[ωB97M-V//ωB97X-D3(BJ)] gas-phase dissociation VCl3(NHMe)⁺ → VCl3 + NHMe⁺ (rearranged) (remark: not checked against measurements; the double hybrid and the other functionals disagree; the ion is at best metastable): dissociation energy at 0 K = -0.19 eV
[ωB97M-V//ωB97X-D3(BJ)] gas-phase dissociation ZnEt(OH)⁻ → ZnEt + OH⁻ (remark: not checked against measurements; the ion is at best metastable): dissociation energy at 0 K = 2.38 eV
[ωB97M-V//ωB97X-D3(BJ)] gas-phase dissociation AlMe(iPr)⁺ → AlMe⁺ + iPr (remark: not checked against measurements): dissociation energy at 0 K = 3.13 eV
[ωB97M-V//ωB97X-D3(BJ)] dissociation of gaseous SeOF4⁺ into SeOF3 and F⁺ (remark: not checked against measurements): dissociation energy at 0 K = 8.27 eV
[ωB97M-V//ωB97X-D3(BJ)] gas-phase fragmentation of the loose ion–neutral complex CHF3⁻ to H⁻ + CF3 (remark: not checked against measurements; the ion is at best metastable): dissociation energy at 0 K = 2.81 eV
[ωB97M-V//ωB97X-D3(BJ)] loss of a neutral B atom from gaseous BF⁺ to give F⁺ (remark: not checked against measurements): dissociation energy at 0 K = 14.23 eV
[ωB97M-V//ωB97X-D3(BJ)] bond cleavage in isolated Ru(CO)(PF3)⁻ giving Ru(CO) + PF3⁻ (remark: not checked against measurements; unsure, as CCSD(T) disagrees): dissociation energy at 0 K = 3.43 eV
[ωB97M-V//ωB97X-D3(BJ)] the gas-phase dissociation Sn(NMe2)2⁻ → Sn(NMe2)⁻ + NMe2 (remark: not checked against measurements): dissociation energy at 0 K = 2.35 eV
[ωB97M-V//ωB97X-D3(BJ)] the gas-phase dissociation EtC≡CEt⁺ → CH3CH2CCCH2CH2⁺ (rearranged) + H, parent molecule: 3-hexyne (remark: not checked against measurements): dissociation energy at 0 K = 1.81 eV
[ωB97M-V//ωB97X-D3(BJ)] bond cleavage in isolated TaF3(NH2)⁻ giving TaF3 + NH2⁻ (remark: not checked against measurements): dissociation energy at 0 K = 4.46 eV
[ωB97M-V//ωB97X-D3(BJ)] the gas-phase dissociation GaClI⁺ → GaCl + I⁺ (remark: not checked against measurements): dissociation energy at 0 K = 3.34 eV
[ωB97M-V//ωB97X-D3(BJ)] gas-phase dissociation GeCl(NMe2)⁺ → Ge(NMe2) + Cl⁺ (remark: not checked against measurements): dissociation energy at 0 K = 8.87 eV
[ωB97M-V//ωB97X-D3(BJ)] gas-phase dissociation Si(iBu)Cl3⁺ → Si(iBu)Cl2⁺ + Cl (remark: not checked against measurements): dissociation energy at 0 K = 1.73 eV
[ωB97M-V//ωB97X-D3(BJ)] gas-phase dissociation GeCl(NMe2)2⁺ → GeCl(NMe2) + NMe2⁺ (remark: not checked against measurements; a ground state's spin is unsure; the ion is taken intact, though it has a lower isomer): dissociation energy at 0 K = 3.23 eV
[ωB97M-V//ωB97X-D3(BJ)] anion dissociation (MnH(CO)2⁻ → Mn(CO)2 + H⁻, gas phase) (remark: not checked against measurements; spin-contaminated): dissociation energy at 0 K = 3.22 eV
[ωB97M-V//ωB97X-D3(BJ)] the gas-phase dissociation ReO2Cl⁺ → ReO2 + Cl⁺ (remark: not checked against measurements): dissociation energy at 0 K = 7.84 eV
[ωB97M-V//ωB97X-D3(BJ)] gas-phase dissociation SnEt2Cl⁻ → SnEtCl + C2H5⁻ (remark: not checked against measurements): dissociation energy at 0 K = 3.79 eV
[ωB97M-V//ωB97X-D3(BJ)] dissociation of gaseous MoO2I2⁺ into MoOI2 and O⁺ (remark: not checked against measurements): dissociation energy at 0 K = 9.58 eV
[ωB97M-V//ωB97X-D3(BJ)] gas-phase dissociation Hf(CH2Ph)Cl3⁻ (rearranged) → Hf(CH2Ph)Cl2⁻ (rearranged) + Cl (remark: not checked against measurements): dissociation energy at 0 K = 4.38 eV
[ωB97M-V//ωB97X-D3(BJ)] dissociation of isolated NbI⁻ to the Nb⁻ + I limit (remark: not checked against measurements; includes a large, rough spin-orbit shift; a ground state's spin is unsure; an atom's spin-orbit lowering may be too small): dissociation energy at 0 K = 3.66 eV
[ωB97M-V//ωB97X-D3(BJ)] dissociation of gas-phase XeF2⁺ into XeF⁺ and F (remark: not checked against measurements): dissociation energy at 0 K = 0.44 eV
[ωB97M-V//ωB97X-D3(BJ)] gas-phase dissociation TeMe(SMe)⁻ → TeMe + SMe⁻ (remark: not checked against measurements): dissociation energy at 0 K = 0.88 eV
[ωB97M-V//ωB97X-D3(BJ)] the gas-phase dissociation GaMe2(NEtMe)⁺ → GaMe2 + NEtMe⁺ (rearranged) (remark: not checked against measurements): dissociation energy at 0 K = 1.23 eV
[ωB97M-V//ωB97X-D3(BJ)] dissociation of gas-phase InFI2⁺ into InI2⁺ and F (remark: not checked against measurements): dissociation energy at 0 K = 2.08 eV